Calculated properties

Crystal  Symmetry  Theory  V/N [Å³/atom]
monoclinic B2La2Ni2Zn  C2/c  DFT-PBE  16.1